LAK on r2SCAN geometries gives a metal with a share of the trapped electrons at an O vacancy (charge 0) in amorphous indium gallium zinc oxide with an atomic ratio of In:Ga:Zn = 1:3:2 (remark: such values missed their lab check, which had only other elements; a learned potential made the glass; some sites include a lasting rearrangement of the glass) an average absolute ¹¹⁵In quadrupole coupling constant C_Q over 15 sites occupied by In of 291 MHz, a smallest ¹¹⁵In NMR quadrupolar coupling magnitude C_Q among 15 sites where the atom in question is indium of 172 MHz, a ¹¹⁵In quadrupole coupling e²qQ/h (C_Q), largest magnitude among 15 sites occupied by In of 422 MHz, a standard deviation (1σ) of the magnitude of the ¹¹⁵In quadrupolar coupling constant C_Q over 15 In sites of 72 MHz, a mean absolute ¹¹⁵In NQCC (C_Q) for the 6 sites with 3 O in the first coordination shell of 325 MHz and a mean absolute ¹¹⁵In NQCC (C_Q) for the 7 sites with 4 O in the first coordination shell of 264 MHz.

HSE06 on r2SCAN geometries predicts that a metal with a share of the trapped electrons at an O vacancy holding one H (charge -1; with two electrons trapped on metals) in amorphous In-Ga oxide (In:Ga = 1:1) (remark: such values missed their lab check, which had only other elements; a learned potential made the glass; some sites may ionize in a larger cell; some sites aren't minima in HSE06; some sites include a lasting rearrangement of the glass; most sites are probably less stable than at charge +1) has a mean absolute ¹¹⁵In NQCC (C_Q) for the 13 sites with 4 O in the first coordination shell of 313 MHz and a mean absolute ¹¹⁵In NQCC (C_Q) for the 8 sites with 5 O in the first coordination shell of 256 MHz.

HSE06 on r2SCAN geometries gives the nearest metal to an H on metal at an O vacancy holding one H (charge -1; with two electrons trapped on metals) in indium zinc oxide (amorphous, 2 In per 1 Zn) (remark: such values missed their lab check, which had only other elements; a learned potential made the glass; most sites may ionize in a larger cell; some sites aren't minima in HSE06; some sites include a lasting rearrangement of the glass; most sites are probably less stable than at charge +1) an average absolute ¹¹⁵In quadrupole coupling constant C_Q over 12 sites occupied by In of 274 MHz, a smallest ¹¹⁵In NMR quadrupolar coupling magnitude C_Q among 12 sites where the atom in question is indium of 100 MHz, a ¹¹⁵In quadrupole coupling e²qQ/h (C_Q), largest magnitude among 12 sites occupied by In of 463 MHz, a standard deviation (1σ) of the magnitude of the ¹¹⁵In quadrupolar coupling constant C_Q over 12 In sites of 116 MHz, a ⟨abs(C_Q)⟩ of ¹¹⁵In over 7 sites bonded to 4 O and 1 H of 273 MHz and a ⟨abs(C_Q)⟩ of ¹¹⁵In over 4 sites bonded to 5 O and 1 H of 255 MHz.

LAK on r2SCAN geometries predicts that the nearest metal to an H on metal at interstitial H (charge -1) in amorphous indium gallium zinc oxide with an atomic ratio of In:Ga:Zn = 3:1:2 (remark: such values missed their lab check, which had only other elements; a learned potential made the glass; some sites include a lasting rearrangement of the glass; most sites probably have a lower form) has an average absolute ¹¹⁵In quadrupole coupling constant C_Q over 10 sites occupied by In of 327 MHz, a smallest ¹¹⁵In NMR quadrupolar coupling magnitude C_Q among 10 sites where the atom in question is indium of 180 MHz, a ¹¹⁵In quadrupole coupling e²qQ/h (C_Q), largest magnitude among 10 sites occupied by In of 571 MHz, a standard deviation (1σ) of the magnitude of the ¹¹⁵In quadrupolar coupling constant C_Q over 10 In sites of 127 MHz, a ⟨abs(C_Q)⟩ of ¹¹⁵In over 4 sites bonded to 4 O and 1 H of 321 MHz and a ⟨abs(C_Q)⟩ of ¹¹⁵In over 6 sites bonded to 5 O and 1 H of 330 MHz.